Simulation summary

The step along [1-210] (that of faces tilted towards (10-10)) on the (10-11) surface of Co (P63/mmc) (unreconstructed, terrace ending in a close pair of planes, one layer high, from the vicinal (40-43) surface with terraces 17.0 Å wide, lowest-energy edge termination in PBEsol, whose least coordinated atom is Co with 8 neighbours) was studied in LDA on rescaled PBEsol geometries (remark: the same calculation in r2SCAN+rVV10 missed its lab check; depends on the convention for the terraces' area, here their perpendicular projection), where its formation energy per step-edge period equals 120 meV and its step energy per unit length equals 49.3 meV/Å.

Within transition-state theory on HSE06-D3(BJ)//r2SCAN+rVV10, the reaction O-SiH2(NHtBu)* + H2O2 → O-SiH(NHtBu)(OH)* + H2O (oxidant's insertion; following O-H* + SiH2(NHtBu)2 → O-SiH2(NHtBu)* + tBuNH2; the grafted Si is bonded to one O of the surface) on α-cristobalite SiO₂(101) slab with 4.9 single Si–OH groups per square nanometer of surface (1.63 nm² cell) (remark: not checked against measurements) is found to have a log10 of the reaction rate per free site (s⁻¹) from the gas phase at 1 Torr and 100 °C of -10.7, a log10 of the reaction rate per free site (s⁻¹) from the gas phase at 1 Torr and 200 °C of -8.3, a log10 of the reaction rate per free site (s⁻¹) from the gas phase at 1 Torr and 300 °C of -6.6, a log10 of the reaction rate per free site (s⁻¹) from the gas phase at 1 Torr and 400 °C of -5.4, a log10 of the rate constant (s⁻¹) for reaction from the adsorbed state at 100 °C of -9.0 and a log10 of the rate constant (s⁻¹) for reaction from the adsorbed state at 200 °C of -4.6.

Within DFT (r2SCAN), I trapped at a vacancy of Ti in TiSi₂ (Fddd) (I next to 4 Ti and 10 Si, one Si atom moved from its own site to a site of Ti) (remark: rough, from a coarse k-mesh) is found to have a relaxation volume ΔV_rel of 15.4 Å^3.

ZrN (Fm3̄m) (under a constant hydrostatic pressure of 4 GPa, in tension along [100], other stresses relaxed, stress and strain counted from the hydrostatic state) was studied in DFT (r2SCAN) (remark: past the first instability in r2SCAN), where its effective elastic modulus of the slowest sound wave at tensile strain ε = 10% equals 73.8 GPa and its effective elastic modulus of the slowest sound wave at tensile strain ε = 12.5% equals 12.6 GPa.